DFT results

Calculations on InGaZnO<sub>4</sub> (R3m) (-3.6% uniaxial strain along [0001], other dimensions held) with BLYP yield an electron effective mass m* of 0.18 m0. Measurements on unstrained InGaZnO4 (amorphous) find an electron mass of 0.34 m_e.
With LDA, we obtain for Ba<sub>3</sub>ZrTi<sub>2</sub>O<sub>9</sub> (Amm2) an electron effective mass m* of 0.66 m0.
Calculations on Cd<sub>2</sub>SnGeO<sub>6</sub> (R3) with PBE yield an electron effective mass m* of 0.14 m0.
Calculations on Pb<sub>2</sub>HfTiO<sub>6</sub> (P4/mmm) with mBJ (remark: doubtful) yield an electron effective mass m* of 1.01 m0.
Calculations on WMo<sub>3</sub>S<sub>8</sub> (Pmm2) (+2.4% biaxial strain in the (010) plane) with GFN1-xTB (tight binding) (remark: doubtful: it relaxed to a cell whose proportions differ from the given one's by over 8%) yield an electron effective mass m* of 0.78 m0.
Calculations on a 2D sheet of RbNbCl<sub>6</sub> with r²SCAN yield an electron effective mass m* of 1.33 m0.
Calculations on PbHfO2S (P4/mmm) with r²SCAN yield an electron effective mass m* of 0.19 m0.
With PBE+D4+SOC, we obtain for Zn4Te2SSe (Amm2) an electron effective mass m* of 0.11 m0.
With PBE, we obtain for SnGeO3 (R32) (remark: doubtful) an electron effective mass m* of 0.83 m0.
Calculations on CrI<sub>2</sub> (P2<sub>1</sub>) with r²SCAN+D3(BJ) yield an electron effective mass m* of 1.20 m0.
With PBEsol, we obtain for Cs<sub>2</sub>SnGeBr<sub>6</sub> (P4/m) (+2.4% biaxial strain in the (100) plane) (remark: doubtful: the gap is so narrow that the bands may be inverted) an electron effective mass m* of 0.09 m0.
With optB88-vdW, we obtain for karrooite (MgTi<sub>2</sub>O<sub>5</sub>) (Cmcm) (-1% biaxial strain in the (100) plane) (remark: doubtful) an electron effective mass m* of 1.74 m0.
With PBEsol, we obtain for InGa4AlAs6 (P3m1) (-1.5% uniaxial strain along [0001], other dimensions held) (remark: doubtful: the gap is so narrow that the bands may be inverted) an electron effective mass m* of 0.14 m0.
Calculations on NaMnBi (P4/nmm) (+0.75% biaxial strain in the (110) plane) with LDA yield an electron effective mass m* of 1.23 m0.
Calculations on ZnSe2O5 (C2/c) (on the lattice of CdSe2O5) with PBEsol yield an electron effective mass m* of 0.89 m0.
With PBEsol, we obtain for ferroelectric LiNbO<sub>3</sub> (+2% uniaxial strain along [11-20]) an electron effective mass m* of 1.14 m0.
With LDA, we obtain for MgAl2HfO6 (R32) an electron effective mass m* of 0.50 m0.
With LDA, we obtain for Sr<sub>2</sub>LaNbO<sub>6</sub> (Pmm2) (+3% biaxial strain in the (001) plane) an electron effective mass m* of 0.54 m0.
With rVV10, we obtain for W<sub>2</sub>Mo<sub>2</sub>Se<sub>7</sub>Te (Cm) (remark: doubtful) an electron effective mass m* of 0.61 m0.
With PW91, we obtain for Ga<sub>4</sub>AlAs<sub>5</sub> (Cm) (+2% uniaxial strain along [010]) an electron effective mass m* of 0.02 m0.
Calculations on Ta<sub>2</sub>O<sub>5</sub> (Pbam) (+2.25% shear strain between [010] and [100]) with PBE yield an electron effective mass m* of 0.71 m0.
With RPBE, we obtain for SrPbZr2O6 (I-42m) (remark: doubtful) an electron effective mass m* of 0.51 m0.
With PBEsol+D3, we obtain for MgCdZn<sub>2</sub>O<sub>4</sub> (Ima2) an electron effective mass m* of 0.19 m0.
With r²SCAN, we obtain for Y<sub>2</sub>O<sub>2</sub>Te (I4/mmm) an electron effective mass m* of 1.68 m0.
Calculations on tetragonal ZrO<sub>2</sub> with PBE yield an electron effective mass m* of 0.81 m0.
Calculations on delafossite LuAgO<sub>2</sub> with PBEsol yield an electron effective mass m* of 0.50 m0.
With PBE, we obtain for tetragonal perovskite BaTiO<sub>3</sub> (+2.4% biaxial strain in the (110) plane) (remark: doubtful) an electron effective mass m* of 0.69 m0. In the lab, unstrained BaTiO3 (P4mm) shows an electron mass of 6.5 m_e.
Calculations on LuBiSc<sub>2</sub>O<sub>6</sub> (P4/mmm) with LDA yield an electron effective mass m* of 0.30 m0.
With GLLB-SC, we obtain for Na<sub>4</sub>SnO<sub>3</sub> (Cc) (-2.4% biaxial strain in the (100) plane, other dimensions held) an electron effective mass m* of 1.43 m0.
With PBE+D3(BJ), we obtain for SbSeI (Pnma) (+0.5% uniaxial strain along [100]) an electron effective mass m* of 0.26 m0.
Calculations on SnZr2SiO8 (P-42m) (at 7.5 GPa) with PBE yield an electron effective mass m* of 0.82 m0.
Calculations on Zr<sub>2</sub>SiN<sub>4</sub> (Pm) with LDA yield an electron effective mass m* of 0.94 m0.